First-principles data

Q: What does r2SCAN+rVV10 give for a (102) slab of stannite-type HgCu$_{2}$SiTe$_{4}$?
A: The H$_{2}$O adsorption energy with the functional used in this calculation is -0.55 eV.

Q: What does r2SCAN+rVV10 give for the (11-20) surface of CdAlAsS (space group R3m)?
A: The H$_{2}$O adsorption energy with the functional used in this calculation is -1.31 eV.

Task: estimate the DFT-r2SCAN result for a (10-11)-oriented Cs<sub>2</sub>Pd(IO<sub>3</sub>)<sub>6</sub> surface (space group R-3, no. 148).
Answer: H$_{2}$O adsorption energy with the functional used in this calculation -0.79 eV

Q: What does DFT-r2SCAN give for the (100) surface of Lu2MgS4 (space group Fd-3m)?
A: The H$_{2}$O adsorption energy with the functional used in this calculation is -1.48 eV.